Calculations on the (311) facet of calcium fluoride CaF2 (Fm-3m) (8.2 Å film) with PBEsol yield an ionization potential (IP) of 7.05 eV. Experimentally, CaF2 (Fm-3m) has an ionisation energy of 11.96 eV (printed as work function, counted from valence band top).
With SCAN+rVV10, we obtain for the (100) facet of francium tin iodide Fr2SnI4 (I4/mmm) (12.3 Å film) an ionization potential (IP) of 4.80 eV.
Calculations on SrAg2GeS4(110) (Pmn21) (10.6 Å film) with HSEsol yield an ionization potential (IP) of 5.72 eV.
Calculations on a slab model of the (10-10) surface of manganese aluminum oxide Mn2AlO6 (about 8 Å thick (on the ordered crystal's own axes)) with HSE06 yield an ionization potential (IP) of 6.73 eV.
Calculations on the (001) facet of lithium calcium arsenide LiCaAs (Pnma) (3.9 Å film) with HSE06 yield an ionization potential (IP) of 3.07 eV.
With BEEF-vdW, we obtain for the (010) facet of calcium oxide CaO3 (Aea2) (9.1 Å film) an ionization potential (IP) of 5.18 eV.
With sX-LDA, we obtain for the (110) facet of francium iron fluoride Fr3FeF6 (Fm-3m) (10.1 Å film) an ionization potential (IP) of 8.52 eV.
With LDA, we obtain for the (11-20) facet of lead tin sulfide PbSn2S3 (P-3m1) (4.1 Å film) an ionization potential (IP) of 5.01 eV.
With r2SCAN, we obtain for a two-dimensional crystal of tin selenide SnSe an ionization potential (IP) of 4.48 eV.
Calculations on the (10-10) facet of rubidium potassium iodide RbK2I3 (P-3m1) (13.1 Å film) with HSE03 yield an ionization potential (IP) of 5.24 eV.
Calculations on a two-dimensional crystal of SbSeO (C2) (2 layers) with rev-vdW-DF2 yield an ionization potential (IP) of 5.29 eV.
Calculations on a neutral vacancy on the Se sublattice (V(Se)) (site 1 of 4) in a sheet of Mo3S2Se4 (27-atom cell) with EV93 (remark: doubtful) yield an ionization potential (IP) of 4.97 eV.
Calculations on Cs2HgClBr3(100) (Immm) (13.6 Å film) with BEEF-vdW yield an ionization potential (IP) of 5.56 eV.
With r2SCAN, we obtain for MgCd3S3Se(11-20) (P3m1) (6.2 Å film) an ionization potential (IP) of 6.23 eV.
With HSEsol, we obtain for the (11-20) facet of lanthanum iron tin oxide La2FeSnO6 (R-3) (5.8 Å film) (remark: not the ground state) an ionization potential (IP) of 4.85 eV.
With MS0, we obtain for the (110) facet of magnesium thallium chloride MgTl2Cl4 (C2/m) (10.8 Å film) an ionization potential (IP) of 6.36 eV.
With r²SCAN+rVV10, we obtain for the (11-20) surface of Cs4RbCuSb2 (R-3m) (12.7 Å film) an ionization potential (IP) of 2.07 eV.
With HSE06, we obtain for Al2SiTe(110) (I-42d) (10.5 Å film) an ionization potential (IP) of 5.33 eV.
With HSE06, we obtain for the (001) facet of zirconium telluride Zr5Te4 (I4/m) (3.8 Å film) an ionization potential (IP) of 3.70 eV.
With r2SCAN, we obtain for the (001) facet of cesium platinum oxide Cs4PtO4 (I4/m) (8.8 Å film) an ionization potential (IP) of 2.40 eV.
With optB86b-vdW, we obtain for AgBGeO4(100) (I-4) (9.7 Å film) an ionization potential (IP) of 5.56 eV.
Calculations on vacancy-ordered double perovskite Rb2PdBr6(110) (14.6 Å film) with r2SCAN yield an ionization potential (IP) of 6.72 eV.
Calculations on InAlPSb(11-20) (R3m) (10.5 Å film) with r²SCAN+rVV10 yield an ionization potential (IP) of 4.93 eV.
Calculations on CdZn3S2Te2(11-20) (P3m1) (8.3 Å film) with HISS+SOC yield an ionization potential (IP) of 6.10 eV.
With PBEsol, we obtain for Cd3Zn2SeTe4(11-20) (R3m) (8.8 Å film) an ionization potential (IP) of 5.33 eV.
Calculations on CaCO3(001) (P-1) (6.2 Å film) with PBEsol yield an ionization potential (IP) of 5.93 eV.
Calculations on the (001) facet of calcium oxide CaO2 (Immm) (11.4 Å film) with HSE06 yield an ionization potential (IP) of 4.78 eV.
Calculations on a two-dimensional crystal of Ga2SeS (Pmn21) (1 layer) with r²SCAN+D3(BJ) yield an ionization potential (IP) of 6.23 eV.
Calculations on a slab model of the (001) surface of lead oxide Pb2O3 (about 9 Å thick, with Ge for the outermost Pb) with HSE06 yield an ionization potential (IP) of 5.79 eV.
Calculations on the (001) facet of spodumene (LiAlSi2O6) (7.4 Å film) with HSE06 yield an ionization potential (IP) of 7.27 eV.
With optB88-vdW, we obtain for the (001) facet of tin germanide SnGe3 (Cmcm) (6.3 Å film, hydrogen-capped) an ionization potential (IP) of 4.82 eV.
With r2SCAN, we obtain for Mg2Zn3Se2Te3(11-20) (R3m) (8.5 Å film) an ionization potential (IP) of 5.69 eV.